First-principles data

With harmonic transition-state theory on RPBE//rev-vdW-DF2, we obtain for the reaction CH3NC(CH3)NCH2* + O* → CH3NC(CH3)NCH* + OH* on Cu(111) a log10 of the forward rate constant in s⁻¹ at 200 °C, per site at unit coverages of 6.6, a log10 of the forward rate constant in s⁻¹ at 300 °C, per site at unit coverages of 7.8, a log10 of the forward rate constant in s⁻¹ at 400 °C, per site at unit coverages of 8.7 and a base-10 logarithm of the per-site reverse rate constant in s⁻¹ at 300 °C and unit coverages of 7.0.
With HSE06 on r2SCAN geometries, we obtain for an O atom (bonded to 1 Ga and 2 Zn at 1.82 to 2.01 Å) in Ga-Zn-O in the amorphous phase (Ga:Zn at. ratio 1:1) (defect-free, quenched sample 6) (remark: such values missed their lab check; a learned potential made the glass) a ¹⁷O quadrupolar coupling constant C_Q of 3.57 MHz.
Calculations on the reaction BH2* → BH* + H* (decomposition of an adsorbed fragment; the group's H moves to a surface Si atom that is three or more bonds from its site, and its B atom bonds to a surface Si atom that is two bonds from its site) at the two atoms of one dimer (Si-BH2 and Si-H) on otherwise clean Si0.5Ge0.5(001)(2×1) of an unrelaxed epilayer lattice-locked to silicon, −2.0% biaxial strain (2.36 nm² cell) with transition-state theory on RPBE//r2SCAN+rVV10 (remark: r2SCAN+rVV10 missed its lab check on barriers; a state with two lone dangling bonds may have a lower, spin-polarized form; one random arrangement of the alloy; the surface rearranged as it relaxed) yield a log10(k/s⁻¹) at 400 °C of -1.4.
With HSE06 ΔSCF on r2SCAN geometries, we obtain for an In atom (neighbours O at 2.06, 2.09, 2.11, 2.20, 2.35 and 2.35 Å; nearest metal In at 2.99 Å; 2.77 Å from the defect) at interstitial H (charge +1; as a hydroxyl; nearest metals Zn at 2.4 Å, In at 2.8 Å, In at 2.8 Å, In at 2.9 Å and In at 3.2 Å) in In-Zn-O in the amorphous phase (In:Zn at. ratio 2:1) (remark: not checked against measurements; a learned potential made the glass; without the cell's charged background, about 0.2 eV higher per unit of positive charge) an In 3d core-level binding energy shift relative to the In average in the defect-free film of 0.14 eV.
With rev-vdW-DF2//r2SCAN+rVV10, we obtain for the etch step (*Si)2(*SiBr)SiBr + Cl(g) → (*Si)2SiBrCl + *SiBr• (Cl• breaking the Si-Si dimer bond) on Si(100)(2×1)-Br, one Br atop each dimer atom (1.18 nm² cell) (remark: r2SCAN+rVV10 missed its lab check on barriers; a barrierless path may exist; semilocal DFT tends to lower or remove radicals' barriers) an intrinsic activation energy (relative to the adsorbed reactant) of 0.30 eV and a reverse activation energy from an intermediate of 0.94 eV.
With PBEsol ΔSCF on r2SCAN geometries, we obtain for a Cd-for-Hf substitution (CdHf) in m-HfO2 (charge 0, atom: Cd with 6 O at 2.14 to 2.42 Å, part of the defect) (remark: such values missed their lab check, which had only other elements) a Cd 3d XPS chemical shift vs. Cd on the Hf site (q = -2) of 0.67 eV.
With hybrid DFT (HSE06), we obtain for Ti replacing one Si atom near the interface of the Si4O5N2/Si(001) stack after H addition (3.1 Å into the Si from interface 1) (remark: one site in one model; the passivant doesn't stay bonded at the defect) a total spin magnetisation in charge state +1 of 0.00 μ_B.
With HSE06 on r2SCAN geometries, we obtain for an O atom (bonded to 1 Ga and 3 Zn at 1.84 to 2.18 Å) in Ga-Zn-O in the amorphous phase (Ga:Zn at. ratio 1:2) (defect-free, quenched sample 3) (remark: such values missed their lab check; a learned potential made the glass; the sign means little, as η is near 1) a ¹⁷O quadrupolar coupling constant C_Q of 3.05 MHz.